At the PBEsol level, a sheet of GeS (on the lattice of GeSe) shows a computed lowest direct band-gap energy E$_{dir}$ of 1.540 eV. At the PBE level, CoRu$_{3}$Si$_{4}$ [Pm, No. 6] (under uniaxial strain of -0.75% in the [100] direction) shows an atomic volume of 13.2 Å³/atom. At the PBE level, YPb$_{2}$TaO$_{6}$ [P4/mmm, No. 123] (under 8 GPa pressure) shows a unit-cell edge length a of 4.150 angstrom, a c-axis lattice parameter of 8.289 angstrom, a ρ of 9.077 g/cc, an average distance from each atom to its closest neighbor of 2.174 angstrom, a minimum first-shell distance around Ta of 1.927 angstrom and a maximum first-shell bond length around tantalum of 2.075 angstrom. According to PBEsol, CdMnSSe [Cm, No. 8] has a net spin moment of 1.25 Bohr magnetons per atom. According to PBEsol, MgSnO$_{3}$ [Pca2$_{1}$, No. 29] has a computed E$_{g}$ of 1.72 eV. Experimentally, MgSnO3 (phase not stated) has an optical gap of 3.38 eV (film, direct allowed, spray-deposited from 1:1 Mg:Sn solution, annealed at 500 C, Tauc plot). At the PBE0@PBE level, rock-salt NaF [Fm$\bar{3}$m, No. 225] ((111) in-plane biaxial strain of -1%) shows a computed lowest direct band-gap energy E$_{dir}$ of 9.086 eV. As measured, unstrained NaF (NaCl structure, Fm-3m) has a band gap of 11.6 eV. According to MACE-MPA-0 (machine-learned potential), SrPbRu$_{2}$O$_{6}$ [Amm2, No. 38] has a lowest zone-centre optic mode frequency (negative when imaginary) of 45.56 cm⁻¹. According to r2SCAN+rVV10, InB$_{7}$N$_{8}$ [Pmm2, No. 25] has an electronic density of states near the Fermi level (within about 0.4 eV) of 0.037 states/eV per atom. At the PBEsol level, brannerite-type MnV$_{2}$O$_{6}$ [C2/m, No. 12] (-3% equibiaxial strain in (010), other strain components zero) (remark: doubtful) shows an E$_{strained}$ − E$_{unstrained}$ of 15.15 meV per atom. According to GW (G0W0 from PBE), HgZnS2 [P3m1] has a computed lowest direct band-gap energy E$_{dir}$ of 0.917 eV. According to PET-MAD-S 1.6 (machine-learned potential), InScAl$_{2}$N$_{4}$ [P3m1, No. 156] has a second-order elastic constant C$_{44}$ of 65.57 GPa, a Hill-averaged Poisson ratio of 0.307, a polycrystalline P-wave velocity of 7.855 km s⁻¹, an isotropic aggregate V$_{S}$ of 4.142 km s⁻¹ and a θ$_{D}$^el of 592.0 K. According to LDA, high-temperature clinoenstatite (MgSiO$_{3}$) has a shortest Mg nearest-neighbor distance of 1.982 angstrom. According to PBEsol, Na$_{3}$TaNb$_{2}$O$_{9}$ [Cmmm, No. 65] has an atomic volume of 12.3 Å³/atom. According to r2SCAN, In$_{3}$Al$_{5}$Sb$_{8}$ [Cm, No. 8] has a hole effective mass (harmonic mean over directions) of 0.158 mₑ. According to PET-OMAD-S+D3(BJ) (machine-learned potential), GeSiO4 [P21/c] has an atomic volume of 8.5 Å³/atom. According to PBE, Na3Hg2 [P4/mbm] (remark: doubtful) has an electronic density of states near the Fermi level (within about 0.2 eV) of 0.547 states/eV per atom.